DFT results

Task: estimate the r2SCAN result for Mg migration by the interstitial mechanism in CaF2 (Fm-3m) (path: the lowest for long-range travel, charge +2) (remark: a rival form or path lies close; not checked against measurements).
Answer: lowest principal value of the saddle's elastic dipole less the ground state's orientation average (positive if it expands the crystal) 2.1 eV, middle principal value of the saddle's elastic dipole less the ground state's orientation average (positive if it expands the crystal) 9.6 eV and highest principal value of the saddle's elastic dipole less the ground state's orientation average (positive if it expands the crystal) 10.1 eV

Q: What does HSE06 give for Ru migration by the interstitial mechanism in HfSiO4 (I41/amd) (path: the lowest for long-range travel along one line, charge +2) (remark: a change of spin could lower the barrier; the supercell may bias an open shell's anisotropy; not checked against measurements)?
A: The lowest principal value of the saddle's elastic dipole less the ground state's orientation average (positive if it expands the crystal) is -2.3 eV, the middle principal value of the saddle's elastic dipole less the ground state's orientation average (positive if it expands the crystal) is 11.3 eV and the highest principal value of the saddle's elastic dipole less the ground state's orientation average (positive if it expands the crystal) is 16.6 eV.

Task: estimate the HSE06 result for interstitial oxygen diffusion in zinc-blende cadmium(II) telluride (F$\bar{4}$3m) (path: the lowest for long-range travel, charge 0) (remark: a rival form or path lies close; not checked against measurements).
Answer: lowest principal value of the saddle's elastic dipole less the ground state's orientation average (positive if it expands the crystal) -2.8 eV, middle principal value of the saddle's elastic dipole less the ground state's orientation average (positive if it expands the crystal) -1.2 eV and highest principal value of the saddle's elastic dipole less the ground state's orientation average (positive if it expands the crystal) 0.6 eV

Task: estimate the PBEsol result for In migration by the vacancy mechanism in Pt (Fm-3m) (path: the lowest for long-range travel, on Pt's site, paired with a vacancy of Pt) (remark: this method missed its lab check).
Answer: lowest principal value of the saddle's elastic dipole less the ground state's orientation average (positive if it expands the crystal) -1.4 eV, middle principal value of the saddle's elastic dipole less the ground state's orientation average (positive if it expands the crystal) 3.2 eV and highest principal value of the saddle's elastic dipole less the ground state's orientation average (positive if it expands the crystal) 11.5 eV

Q: What does PBEsol give for interstitial chlorine diffusion in cubic yttrium(III) oxide (path: the lowest for long-range travel, charge +1) (remark: a rival form or path lies close; not checked against measurements)?
A: The lowest principal value of the saddle's elastic dipole less the ground state's orientation average (positive if it expands the crystal) is -5.8 eV, the middle principal value of the saddle's elastic dipole less the ground state's orientation average (positive if it expands the crystal) is -1.9 eV and the highest principal value of the saddle's elastic dipole less the ground state's orientation average (positive if it expands the crystal) is 2.8 eV.

Task: estimate the r2SCAN result for interstitial vanadium diffusion in hexagonal germanium oxide (path: the lowest for long-range travel along one line, charge +2) (remark: a rival form or path lies close; the supercell may bias an open shell's anisotropy; not checked against measurements).
Answer: lowest principal value of the saddle's elastic dipole less the ground state's orientation average (positive if it expands the crystal) -4.1 eV, middle principal value of the saddle's elastic dipole less the ground state's orientation average (positive if it expands the crystal) -0.4 eV and highest principal value of the saddle's elastic dipole less the ground state's orientation average (positive if it expands the crystal) 2.6 eV

Q: What does HSE06 give for interstitial calcium diffusion in cubic gallium(III) arsenide (path: the lowest for long-range travel, charge +2) (remark: the same calculation in r2SCAN missed its lab check)?
A: The lowest principal value of the saddle's elastic dipole less the ground state's orientation average (positive if it expands the crystal) is -5.9 eV, the middle principal value of the saddle's elastic dipole less the ground state's orientation average (positive if it expands the crystal) is 7.9 eV and the highest principal value of the saddle's elastic dipole less the ground state's orientation average (positive if it expands the crystal) is 7.9 eV.

Task: estimate the r2SCAN result for interstitial fluorine diffusion in wurtzite beryllia (path: the lowest for long-range travel, charge +1) (remark: a rival form or path lies close; not checked against measurements).
Answer: lowest principal value of the saddle's elastic dipole less the ground state's orientation average (positive if it expands the crystal) -9.4 eV, middle principal value of the saddle's elastic dipole less the ground state's orientation average (positive if it expands the crystal) 1.5 eV and highest principal value of the saddle's elastic dipole less the ground state's orientation average (positive if it expands the crystal) 6.3 eV

Task: estimate the PBEsol result for tantalum-vacancy-assisted migration of tantalum-site palladium in θ-tantalum mononitride (path: the lowest for long-range travel within one plane) (remark: a rival form or path lies close; not checked against measurements).
Answer: lowest principal value of the saddle's elastic dipole less the ground state's orientation average (positive if it expands the crystal) 1.3 eV, middle principal value of the saddle's elastic dipole less the ground state's orientation average (positive if it expands the crystal) 3.0 eV and highest principal value of the saddle's elastic dipole less the ground state's orientation average (positive if it expands the crystal) 15.2 eV

Q: What does HSE06 give for interstitial zinc diffusion in sinoite (disilicon dinitride oxide) (path: the lowest for long-range travel along one line, charge +2) (remark: not checked against measurements)?
A: The lowest principal value of the saddle's elastic dipole less the ground state's orientation average (positive if it expands the crystal) is 3.9 eV, the middle principal value of the saddle's elastic dipole less the ground state's orientation average (positive if it expands the crystal) is 9.0 eV and the highest principal value of the saddle's elastic dipole less the ground state's orientation average (positive if it expands the crystal) is 15.2 eV.

Q: What does HSE06 give for interstitial beryllium diffusion in cubic scandium(III) oxide (path: the lowest for long-range travel, charge +2) (remark: not checked against measurements)?
A: The lowest principal value of the saddle's elastic dipole less the ground state's orientation average (positive if it expands the crystal) is -12.8 eV, the middle principal value of the saddle's elastic dipole less the ground state's orientation average (positive if it expands the crystal) is -3.8 eV and the highest principal value of the saddle's elastic dipole less the ground state's orientation average (positive if it expands the crystal) is -1.2 eV.

Q: What does PBEsol give for oxygen-vacancy-assisted migration of oxygen-site sulfur in magnesia (MgO) (Fm$\bar{3}$m) (path: the lowest for long-range travel, charge 0) (remark: a rival form or path lies close; not checked against measurements)?
A: The lowest principal value of the saddle's elastic dipole less the ground state's orientation average (positive if it expands the crystal) is 0.6 eV, the middle principal value of the saddle's elastic dipole less the ground state's orientation average (positive if it expands the crystal) is 3.4 eV and the highest principal value of the saddle's elastic dipole less the ground state's orientation average (positive if it expands the crystal) is 22.0 eV.